Simulation summary

| compound | system | theory | remark | result |
|---|---|---|---|---|
| gaseous RuH2(PF3)3 | name: dihydridotris(trifluorophosphine)ruthenium | binary-encounter-Bethe (BEB) theory on G0W0 levels//ωB97X-D3(BJ) | not checked against measurements | maximum total ionisation cross section by electron impact 24.2 Å²; electron impact energy at maximum σ_ion 100 eV |
| the reaction Al(C2H5)3* → Al(C2H5)2* + C2H5* on Al/Sc-terminated Al3Sc(111) precovered with 5.2 C2H5 per nm² | 1.16 nm² cell | RPBE//rev-vdW-DF2 | the layer rearranges into a higher form than its reference, and a lower one may exist; it binds differently on the clean surface | TS energy shift, covered minus clean surface, gas-referenced 3.74 eV |